DFT results

Compound	Space group	Functional	Result
Ca₅Au₄Ge	P4/mmm, tetragonal	DFT (r2SCAN)	average partial charge on calcium by Bader partitioning 1.38 e; average partial charge on gold by Bader partitioning -1.37 e; average partial charge on germanium by Bader partitioning -1.43 e
AgGa₃	Pmm2, orthorhombic	DFT (r2SCAN)	average partial charge on silver by Bader partitioning -0.17 e; average partial charge on gallium by Bader partitioning 0.06 e
SrSc₄Si₅O₁₇	P2₁/m, monoclinic	DFT (r2SCAN)	average partial charge on strontium by Bader partitioning 1.69 e; average partial charge on scandium by Bader partitioning 2.17 e; average partial charge on silicon by Bader partitioning 3.33 e; average partial charge on oxygen by Bader partitioning -1.59 e
La₃Ni₂B₂N₃	I4/mmm, tetragonal	DFT (r2SCAN)	average partial charge on lanthanum by Bader partitioning 1.71 e; average partial charge on nickel by Bader partitioning -0.18 e; average partial charge on boron by Bader partitioning 0.54 e; average partial charge on nitrogen by Bader partitioning -1.95 e
TiVMoCo	P4mm, tetragonal	DFT (r2SCAN)	average partial charge on titanium by Bader partitioning 1.21 e; average partial charge on vanadium by Bader partitioning 0.76 e; average partial charge on molybdenum by Bader partitioning -0.87 e; average partial charge on cobalt by Bader partitioning -1.10 e
C₆H₆N₂O₅	P1̄, triclinic	r²SCAN+rVV10	average partial charge on carbon by Bader partitioning 0.76 e; average partial charge on hydrogen by Bader partitioning 0.49 e; average partial charge on oxygen by Bader partitioning -1.24 e; average partial charge on nitrogen by Bader partitioning -0.65 e
Cs₂AgHCl₆	P4₂/mnm, tetragonal	r²SCAN+rVV10	average partial charge on cesium by Bader partitioning 0.88 e; average partial charge on silver by Bader partitioning 0.89 e; average partial charge on hydrogen by Bader partitioning 0.42 e; average partial charge on chlorine by Bader partitioning -0.51 e
Mg3Al8	C2/m	DFT (r2SCAN)	average partial charge on magnesium by Bader partitioning 1.53 e; average partial charge on aluminum by Bader partitioning -0.57 e